| Formula | Theory | Remark | Result |
|---|---|---|---|
| the reaction CoH(PF3)* → Co(PF3)* + H* on Si-terminated CoSi2(111) | harmonic transition-state theory on RPBE//rev-vdW-DF2 | - | log10(kf/s⁻¹) at 200 °C 11.9; log10(kf/s⁻¹) at 300 °C 12.2; log10(kf/s⁻¹) at 400 °C 12.3; base-10 logarithm of the per-site reverse rate constant in s⁻¹ at 300 °C and unit coverages 10.5 |
| reaction BCl* + H* → HCl* + B* on Rh(211) | harmonic transition-state theory on RPBE//rev-vdW-DF2 | freeing the products takes more than this barrier; probably too high; only an estimate, as no saddle converged; a reactant or product has no intact minimum | log10 of the forward rate constant in s⁻¹ at 200 °C, per site at unit coverages 2.6; log10 of the forward rate constant in s⁻¹ at 300 °C, per site at unit coverages 4.7; log10 of the forward rate constant in s⁻¹ at 400 °C, per site at unit coverages 6.2 |
| elementary step Al(CH3CH(CH2)CH3)Cl* → CH3CH(CH2)CH3* + AlCl* over NiAl(110) (Al/Ni-terminated) | harmonic transition-state theory on r²SCAN+rVV10//rev-vdW-DF2 | the same calculation in rev-vdW-DF2 missed its lab check on barriers | log10(kf/s⁻¹) at 200 °C 5.7; log10(kf/s⁻¹) at 300 °C 6.8; log10(kf/s⁻¹) at 400 °C 7.6; base-10 logarithm of the per-site reverse rate constant in s⁻¹ at 300 °C and unit coverages 11.0 |
| reaction MoH2Cp2* → MoH2(cyclo[CCHCHCHCH])(Cp)* + H* on Si-terminated tetragonal MoSi2(112) | harmonic transition-state theory on optB88-vdW//rev-vdW-DF2 | the same calculation in rev-vdW-DF2 missed its lab check on barriers; the surface itself rearranges; the barrier may be too low, as DFT didn't follow the whole path; a much lower path may exist | log10(kf/s⁻¹) at 200 °C 0.1; log10(kf/s⁻¹) at 300 °C 2.3; log10(kf/s⁻¹) at 400 °C 3.8; base-10 logarithm of the per-site reverse rate constant in s⁻¹ at 300 °C and unit coverages -7.7; log10 of the reactive sticking coefficient at 300 °C -3.3 |